DFT (r2SCAN) predicts that Ca2 N1 Sn1 Y1 (space group P4/mmm) has an interband ε2 (0.5 eV) of 7.9, an interband ε2 (0.75 eV) of 9.4, an interband ε2 (1 eV) of 9.9, an interband ε2 (1.25 eV) of 9.5, an interband ε2 (1.5 eV) of 9.0 and an interband ε2 (2 eV) of 9.4.
DFT (r2SCAN) gives Zr4SnS8 (space group R-3m) an interband ε2 (3 eV) of 7.9 and an interband ε2 (5 eV) of 6.0.
DFT (r2SCAN) predicts that In1 N1 Ti1 Zr2 (space group P4/mmm) has an interband ε2 (3 eV) of 15 and an interband ε2 (5 eV) of 7.5.
DFT (r2SCAN) predicts that Hf1 Ru2 Sn1 (space group P4/mmm) has an interband ε2 (0.5 eV) of 51, an interband ε2 (0.75 eV) of 30, an interband ε2 (1 eV) of 21, an interband ε2 (1.25 eV) of 21, an interband ε2 (1.5 eV) of 18 and an interband ε2 (2 eV) of 16.
DFT (r2SCAN) gives F3 Zn1 (space group R3̄c) an interband ε2 (0.5 eV) of 15, an interband ε2 (0.75 eV) of 18, an interband ε2 (1 eV) of 9.9, an interband ε2 (1.25 eV) of 7.6, an interband ε2 (1.5 eV) of 8.1 and an interband ε2 (2 eV) of 4.0.
DFT (r2SCAN) predicts that Mg4IrAg2 (space group R-3m) has an interband ε2 (3 eV) of 7.4 and an interband ε2 (5 eV) of 3.1.
DFT (r2SCAN) gives Al1 Pt6 Sc1 (space group P4/mmm) an interband ε2 (0.5 eV) of 13, an interband ε2 (0.75 eV) of 26, an interband ε2 (1 eV) of 36, an interband ε2 (1.25 eV) of 37, an interband ε2 (1.5 eV) of 26 and an interband ε2 (2 eV) of 29.
DFT (r2SCAN) predicts that Ni6 Sc3 Zn2 (space group Im3̄m) has an interband ε2 (0.5 eV) of 50, an interband ε2 (0.75 eV) of 41, an interband ε2 (1 eV) of 47, an interband ε2 (1.25 eV) of 36, an interband ε2 (1.5 eV) of 33 and an interband ε2 (2 eV) of 31.
DFT (r2SCAN) predicts that Cu2 Ge1 (space group P6̄2m) has an interband ε2 (0.5 eV) of 97, an interband ε2 (0.75 eV) of 62, an interband ε2 (1 eV) of 39, an interband ε2 (1.25 eV) of 24, an interband ε2 (1.5 eV) of 19 and an interband ε2 (2 eV) of 18.
DFT (r2SCAN) predicts that Ba2Pt8P (space group Amm2) has an interband ε2 (0.5 eV) of 61, an interband ε2 (0.75 eV) of 46, an interband ε2 (1 eV) of 41, an interband ε2 (1.25 eV) of 33, an interband ε2 (1.5 eV) of 25 and an interband ε2 (2 eV) of 23.
r2SCAN+rVV10 gives BaSbAs (space group Amm2) an interband ε2 (3 eV) of 6.5 and an interband ε2 (5 eV) of 8.1.
DFT (r2SCAN) predicts that Fe1 Mn2 V1 (space group F4̄3m) has an interband ε2 (0.5 eV) of 42, an interband ε2 (0.75 eV) of 21, an interband ε2 (1 eV) of 11, an interband ε2 (1.25 eV) of 11, an interband ε2 (1.5 eV) of 15 and an interband ε2 (2 eV) of 20.
DFT (r2SCAN) gives Ag4 Au4 Bi1 (space group I4/mmm) an interband ε2 (0.5 eV) of 79, an interband ε2 (0.75 eV) of 46, an interband ε2 (1 eV) of 36, an interband ε2 (1.25 eV) of 32, an interband ε2 (1.5 eV) of 30 and an interband ε2 (2 eV) of 17.
DFT (r2SCAN) predicts that Mn2 N1 Ru1 (space group R3m) has an interband ε2 (3 eV) of 19 and an interband ε2 (5 eV) of 7.5.
DFT (r2SCAN) gives CoSn4 (space group P3121) an interband ε2 (3 eV) of 29 and an interband ε2 (5 eV) of 6.1.
DFT (r2SCAN) gives Ag4 Ba2 In3 Zn1 (space group P4̄m2) an interband ε2 (3 eV) of 4.8 and an interband ε2 (5 eV) of 4.8.